{"compound": "initially bare NiAl(110), after adsorbing 8.7 Cl per nm²", "system": "0.92 nm² cell", "method": "rev-vdW-DF2//r2SCAN+rVV10", "remark": "r2SCAN+rVV10 missed its lab check on level shifts", "φ [eV]": 4.97, "shift in work function (ΔΦ) caused by the surface modification [eV]": 0.08}
{"compound": "clean (0001) surface of ruthenium", "system": "inhibitor layer of butylphosphonic acid (bound by BuPO3H2 → PC4H10O3* + ½ H2), 1.57 nm² cell, 0.6 molecules per nm²", "method": "r2SCAN+rVV10", "E_vac − E_F [eV]": 4.34}
{"compound": "Si-terminated hexagonal MoSi₂(101̄1) with an adsorbed layer of CH", "system": "1.07 nm² cell", "method": "rev-vdW-DF2", "remark": "at best metastable in rev-vdW-DF2; lies above a mixture of thinner and denser layers in rev-vdW-DF2", "φ (coverage 11.2 nm⁻²) [eV]": 3.97, "layer-averaged Bader charge of the adsorbates at a surface density of 11.2 nm⁻² [e]": -1.73}
{"compound": "SiF adsorbate layer on the Si termination of ZrSi₂(021) (axis convention c < a < b)", "system": "0.92 nm² cell", "method": "rev-vdW-DF2", "remark": "lies above a mixture of thinner and denser layers in rev-vdW-DF2", "φ (coverage 13.1 nm⁻²) [eV]": 6.60, "layer-averaged Bader charge of the adsorbates at a surface density of 13.1 nm⁻² [e]": -0.07}
{"compound": "Rh", "space_group": "Fm3̄m, cubic", "system": "isolated 1.71 nm thick (100) slab, 9 atomic layers", "method": "RPBE on rescaled r2SCAN geometries", "remark": "this method missed its lab check on elements' work functions", "electron work function [eV]": 4.88}
{"compound": "RuAl(110) surface carrying 8.0 adsorbed nitrogen atoms per nm², with no adsorbates beforehand", "system": "1.00 nm² cell", "method": "rev-vdW-DF2//r2SCAN+rVV10", "remark": "r2SCAN+rVV10 missed its lab check on level shifts; r2SCAN+rVV10's magnetism here may be an artefact; this coverage is unstable against its neighbours, or a lower structure was missed", "φ [eV]": 5.68, "shift in work function (ΔΦ) caused by the surface modification [eV]": 0.75}
{"compound": "epitaxial Fe strained to the in-plane lattice of Pt(100)", "system": "1 monolayer", "method": "r2SCAN+rVV10", "E_vac − E_F [eV]": 4.51, "shortest distance between the first layer and substrate Pt atoms [angstrom]": 2.61, "first-layer Bader charge per atom [e]": 0.48, "layer-resolved Hirshfeld spin moment per atom of the top layer, absolute value [μB]": 3.24, "top-layer ε_d relative to E_F [eV]": -1.47}
{"compound": "one In atom on free-standing graphene with a Stone-Wales defect", "system": "where it lands, in a periodic sheet of 72 atoms", "method": "r2SCAN+rVV10", "remark": "the atom heals the defect", "work function on the adatom side of the sheet [eV]": 3.73}
{"compound": "bare Pt(111) following iodine adsorption, 5.0 × 10¹⁴ cm⁻² I added", "system": "0.80 nm² cell", "method": "RPBE//r2SCAN+rVV10", "remark": "r2SCAN+rVV10 missed its lab check on level shifts; r2SCAN+rVV10's magnetism here may be an artefact", "φ [eV]": 4.20, "shift in work function (ΔΦ) caused by the surface modification [eV]": -1.30}
{"compound": "AlPt", "space_group": "P2₁3, cubic", "system": "isolated 0.49 nm thick (100) slab, 4 atomic layers, both faces Al/Pt-terminated and cut 0.92 Å above the next Al/Pt layer", "method": "RPBE on rescaled r2SCAN geometries", "remark": "this method missed its lab check on elements' work functions", "electron work function [eV]": 4.60}
{"compound": "atomic Cl adlayer on W(110)", "system": "1.14 nm² cell", "method": "rev-vdW-DF2", "φ (coverage 0.9 nm⁻²) [eV]": 4.91, "layer-averaged Bader charge of the adsorbates at a surface density of 0.9 nm⁻² [e]": -0.59, "φ (coverage 3.5 nm⁻²) [eV]": 4.61, "layer-averaged Bader charge of the adsorbates at a surface density of 3.5 nm⁻² [e]": -0.60, "φ (coverage 5.3 nm⁻²) [eV]": 4.49, "layer-averaged Bader charge of the adsorbates at a surface density of 5.3 nm⁻² [e]": -0.59}
{"compound": "bare Al(100) following fluorine adsorption, 0.8 × 10¹⁴ cm⁻² F added", "system": "1.27 nm² cell", "method": "RPBE//r2SCAN+rVV10", "remark": "r2SCAN+rVV10 missed its lab check on level shifts", "φ [eV]": 4.24, "shift in work function (ΔΦ) caused by the surface modification [eV]": 0.00}
{"compound": "an adlayer of Me-amd on Ni/Si-terminated NiSi(111)", "system": "1.16 nm² cell, Me-amd: N,N'-dimethylacetamidinate", "method": "rev-vdW-DF2", "φ (coverage 3.5 nm⁻²) [eV]": 1.84, "layer-averaged Bader charge of the adsorbates at a surface density of 3.5 nm⁻² [e]": -0.84}
{"compound": "coherently strained Zr film on bare cubic TaN(100)", "system": "3 monolayers", "method": "r2SCAN+rVV10", "remark": "includes a change of the substrate itself; a soft, vacancy-free slab, unlike the real crystal; the slab's layers can slide, which moves energies by 0.2 eV", "E_vac − E_F [eV]": 3.98, "shortest distance between the first layer and substrate N atoms [angstrom]": 2.43, "layer-resolved Hirshfeld spin moment per atom of the top layer, absolute value [μB]": 0.48, "top-layer ε_d relative to E_F [eV]": 1.43}
{"compound": "γ-TiAl(110) (Al termination) with a N(CH₃)₃ adlayer", "system": "1.37 nm² cell", "method": "rev-vdW-DF2", "φ (coverage 2.9 nm⁻²) [eV]": 2.28, "layer-averaged Bader charge of the adsorbates at a surface density of 2.9 nm⁻² [e]": -0.14}
{"compound": "Mo", "space_group": "Im3̄m, cubic", "system": "unsupported nanowire of diameter 1.71 nm with its axis along [110], made, 65 atoms per repeat", "method": "PBEsol on rescaled r2SCAN geometries", "remark": "this method missed its lab check on elements' work functions", "electron work function [eV]": 4.16}
{"compound": "adlayer of Cp on Si-terminated tetragonal WSi2(112)", "system": "1.24 nm² cell", "method": "rev-vdW-DF2", "φ (coverage 3.2 nm⁻²) [eV]": 4.46, "layer-averaged Bader charge of the adsorbates at a surface density of 3.2 nm⁻² [e]": -0.60, "φ (coverage 4.0 nm⁻²) [eV]": 4.50, "layer-averaged Bader charge of the adsorbates at a surface density of 4.0 nm⁻² [e]": -0.62, "φ (coverage 4.8 nm⁻²) [eV]": 4.38, "layer-averaged Bader charge of the adsorbates at a surface density of 4.8 nm⁻² [e]": -0.62}
{"compound": "ScAl₃", "space_group": "Pm3̄m, cubic", "system": "isolated 1.18 nm thick (111) slab, 5 atomic layers, with 3.5 F atoms/nm² adsorbed in an ordered layer on the top face", "method": "RPBE on rescaled r2SCAN geometries", "remark": "this method missed its lab check on elements' work functions", "average work function of the top and bottom surfaces [eV]": 4.18}
{"compound": "atomic P overlayer on the Co-Si co-terminated (110) face of CoSi₂", "system": "1.21 nm² cell", "method": "rev-vdW-DF2", "φ (coverage 9.9 nm⁻²) [eV]": 5.50, "layer-averaged Bader charge of the adsorbates at a surface density of 9.9 nm⁻² [e]": -0.41, "φ (coverage 12.4 nm⁻²) [eV]": 4.98, "layer-averaged Bader charge of the adsorbates at a surface density of 12.4 nm⁻² [e]": -0.33, "φ (coverage 14.8 nm⁻²) [eV]": 4.67, "layer-averaged Bader charge of the adsorbates at a surface density of 14.8 nm⁻² [e]": -0.25}
{"compound": "NbP", "space_group": "I4₁md, tetragonal", "system": "unsupported nanowire of diameter 0.49 nm with its axis along [100], made, 4 atoms per repeat, as Nb2P2", "method": "r²SCAN", "remark": "this method missed its lab check on elements' work functions; counted from a Fermi level inside its gap", "electron work function [eV]": 4.04}
{"compound": "bare TiN(100) slab", "system": "full inhibitor layer of butylsilane (bound by SiH3(nBu) → SiC4H11* + ½ H2), 1.78 nm² cell, 5.6 molecules per nm²", "method": "r2SCAN+rVV10", "remark": "its electronic state is in doubt; the full layer is unfavourable at 200 °C and 100 Pa", "E_vac − E_F [eV]": 4.18}
{"compound": "an adlayer of NO on Ir(111)", "system": "1.03 nm² cell", "method": "rev-vdW-DF2", "φ (coverage 7.8 nm⁻²) [eV]": 5.64, "layer-averaged Bader charge of the adsorbates at a surface density of 7.8 nm⁻² [e]": -0.37, "φ (coverage 9.7 nm⁻²) [eV]": 5.86, "layer-averaged Bader charge of the adsorbates at a surface density of 9.7 nm⁻² [e]": -0.38, "φ (coverage 11.6 nm⁻²) [eV]": 6.08, "layer-averaged Bader charge of the adsorbates at a surface density of 11.6 nm⁻² [e]": -0.39}
{"compound": "initially bare Cu(111), after adsorbing 4.6 F per nm²", "system": "0.66 nm² cell", "method": "r2SCAN+rVV10", "remark": "this method missed its lab check on level shifts", "φ [eV]": 5.66, "shift in work function (ΔΦ) caused by the surface modification [eV]": 0.71}
{"compound": "adsorbed CO on the Ni-terminated (100) surface of δ-Ni₂Si (axis setting b < a < c)", "system": "1.05 nm² cell", "method": "rev-vdW-DF2", "φ (coverage 11.5 nm⁻²) [eV]": 5.70, "layer-averaged Bader charge of the adsorbates at a surface density of 11.5 nm⁻² [e]": -0.20}
{"compound": "IrSi(011) (Si termination, axes b < a < c) with an OH adlayer", "system": "1.57 nm² cell", "method": "rev-vdW-DF2", "φ (coverage 0.6 nm⁻²) [eV]": 4.95, "layer-averaged Bader charge of the adsorbates at a surface density of 0.6 nm⁻² [e]": -0.80, "φ (coverage 2.5 nm⁻²) [eV]": 4.97, "layer-averaged Bader charge of the adsorbates at a surface density of 2.5 nm⁻² [e]": -0.79, "φ (coverage 5.1 nm⁻²) [eV]": 4.98, "layer-averaged Bader charge of the adsorbates at a surface density of 5.1 nm⁻² [e]": -0.79}
{"compound": "atomic F overlayer on the Si-Ti co-terminated (0001) face of Ti₅Si₃", "system": "1.44 nm² cell", "method": "rev-vdW-DF2", "remark": "the program warned about an electronic state", "φ (coverage 0.7 nm⁻²) [eV]": 4.47, "layer-averaged Bader charge of the adsorbates at a surface density of 0.7 nm⁻² [e]": -0.79, "φ (coverage 2.1 nm⁻²) [eV]": 4.35, "layer-averaged Bader charge of the adsorbates at a surface density of 2.1 nm⁻² [e]": -0.79}
{"compound": "(CH₃)₃CN adlayer on the Si-terminated Mo₅Si₃(110) surface", "system": "1.68 nm² cell", "method": "rev-vdW-DF2", "remark": "the surface itself rearranges; at best metastable in rev-vdW-DF2; a forced packing, past saturation", "φ (coverage 5.4 nm⁻²) [eV]": 3.61, "layer-averaged Bader charge of the adsorbates at a surface density of 5.4 nm⁻² [e]": -1.27}
{"compound": "an adlayer of CH3CH(CH3)O on Si-terminated C49-TiSi2(021) (axes a < c < b)", "system": "1.36 nm² cell", "method": "rev-vdW-DF2", "φ (coverage 0.7 nm⁻²) [eV]": 4.38, "layer-averaged Bader charge of the adsorbates at a surface density of 0.7 nm⁻² [e]": -0.81, "φ (coverage 1.5 nm⁻²) [eV]": 3.91, "layer-averaged Bader charge of the adsorbates at a surface density of 1.5 nm⁻² [e]": -0.82, "φ (coverage 2.2 nm⁻²) [eV]": 3.58, "layer-averaged Bader charge of the adsorbates at a surface density of 2.2 nm⁻² [e]": -0.83}
{"compound": "pseudomorphic Rh on TiN(111), with a full layer of O in the places of the next N", "system": "3 monolayers", "method": "r2SCAN+rVV10", "remark": "an idealized termination", "E_vac − E_F [eV]": 4.71, "shortest distance between the first layer and substrate O atoms [angstrom]": 2.15, "first-layer Bader charge per atom [e]": 0.15, "layer-resolved Hirshfeld spin moment per atom of the top layer, absolute value [μB]": 1.38, "top-layer ε_d relative to E_F [eV]": -1.54}
{"compound": "Al3Ti", "space_group": "I4/mmm", "system": "free-standing 0.65 nm diameter [100] nanowire, D022 structure, 8 atoms per repeat, as Al6Ti2", "method": "RPBE on rescaled r2SCAN geometries", "remark": "this method missed its lab check on elements' work functions", "electron work function [eV]": 3.95}
{"compound": "CH₃C adlayer on the Si-terminated Mo₃Si(110) surface", "system": "1.35 nm² cell", "method": "rev-vdW-DF2", "φ (coverage 0.7 nm⁻²) [eV]": 4.57, "layer-averaged Bader charge of the adsorbates at a surface density of 0.7 nm⁻² [e]": -1.11, "φ (coverage 3.0 nm⁻²) [eV]": 4.26, "layer-averaged Bader charge of the adsorbates at a surface density of 3.0 nm⁻² [e]": -1.12, "φ (coverage 4.4 nm⁻²) [eV]": 4.13, "layer-averaged Bader charge of the adsorbates at a surface density of 4.4 nm⁻² [e]": -1.18}
{"compound": "pseudomorphic W on bare TiC(100)", "system": "1 monolayer", "method": "r2SCAN+rVV10", "E_vac − E_F [eV]": 4.48, "shortest distance between the first layer and substrate C atoms [angstrom]": 1.96, "first-layer Bader charge per atom [e]": 0.16, "layer-resolved Hirshfeld spin moment per atom of the top layer, absolute value [μB]": 0.00, "top-layer ε_d relative to E_F [eV]": 0.20}